Computed values

Calculations on tetragonal scandium titanium tantalum oxide ScTiTaO6(1 0 0) (P42nm) (film 7.1 angstroms in thickness) with LDA+U yield an electron affinity (EA) of 4.96 eV.
With r²SCAN+D3(BJ)-ATM, we obtain for orthorhombic YTaN2O(1 0 0) (Pnma) (film 11.4 angstroms in thickness) an electron affinity (EA) of 3.22 eV.
Calculations on trigonal tin mercury sulfide SnHgS2(11-20) (P-3m1) (film 9.1 angstroms in thickness) with LDA yield an electron affinity (EA) of 4.98 eV.
Calculations on rhombohedral lithium gold hydride LiAuH2(11-20) (R-3m) (film 7.8 angstroms in thickness) with mTASK yield an electron affinity (EA) of 2.29 eV.
Calculations on the (010) surface of Cd4S3Se (Pmn21) (14.4 Å film) with PBEsol yield an electron affinity (EA) of 4.61 eV.
Calculations on rhombohedral ordered AlP0.4Sb0.6(11-20) (R3m) (film 8.3 angstroms in thickness) with rMS-RPBEl yield an electron affinity (EA) of 4.05 eV.
With vdW-DF3-opt1, we obtain for monoclinic In2Ga3P2Sb3(0 1 0) (Cm) (film 8.5 angstroms in thickness) an electron affinity (EA) of 4.07 eV.
Calculations on orthorhombic AgBiSF2(1 0 0) (Cmcm) (film 5.7 angstroms in thickness) with PBEsol yield an electron affinity (EA) of 4.01 eV.